According to PET-MAD-S 1.6+D3(BJ) (machine-learned potential), Mg2SiTe4 [I-42m] has a mean atomic volume of 33.7 Å³ per atom.
According to PET-OMAD-S (machine-learned potential), Cd5STe2Se2 [P1] has a bulk modulus B0 of 48 GPa.
According to HISS, Nd2Ni2Ga [Immm, No. 71] has a theoretical Eg of 0.00 eV.
According to DFT (PBEsol), TiN [P-62m, No. 189] has a ρλ along the c-axis of 5.031 10⁻¹⁶ Ω m².
According to r2SCAN meta-GGA, Mo2RhNi [Pmmm] has an E_form of -0.07 eV/atom.
According to r2SCAN meta-GGA, ordered Ge0.8Sn0.2Te [Immm, No. 71] has an E_form of -0.04 eV/atom.
According to r2SCAN meta-GGA, NaLiMg2B2N4 [C222] has a ⟨ε∞⟩ of 2.960 and a polarization-averaged long-wavelength refractive index of 1.721.
At the DFT (PBEsol) level, La2AgSn3 [Cm, No. 8] shows an E_form of -0.67 eV/atom.
At the r2SCAN meta-GGA level, In5N2As3 [Imm2, No. 44] shows an E_form of -0.13 eV/atom.
According to SevenNet-l3i5 (machine-learned potential), ZnTiIrGa [F-43m, No. 216] has a mean atomic volume of 14.5 Å³ per atom.
At the r2SCAN meta-GGA level, anti-K2NiF4-type Ca4Bi2O ([100], [001] shear strain component = +4.5%) shows an ε(0) of 34.0.
At the optPBE-vdW level, Y2PdAg [P4/mmm, No. 123] (+1% (110) biaxial strain) (remark: doubtful) shows a ⟨vF⟩ of 4.555 10⁵ m/s.
According to r2SCAN meta-GGA, beta-HfMo2O8 [C2/c, No. 15] (-1% (001) biaxial strain) has an elastic strain energy of 1.729 meV/atom and a mean in-plane stress σ∥ (positive = tensile) of -2.189 GPa.
According to DFT (PBEsol), Ta2AsP [R3m] has a bulk modulus B0 of 190 GPa.
According to r2SCAN meta-GGA, SrZn2GaSi [I4mm, No. 107] (under uniaxial strain of +0.8% in the [100] direction) has a lowest zone-center optical phonon frequency (negative if imaginary) of 80.06 cm⁻¹.
At the HSE06 hybrid DFT level, FrRb2TaO4 [I-42m, No. 121] (-2% (001) biaxial strain) shows a theoretical Eg of 4.85 eV.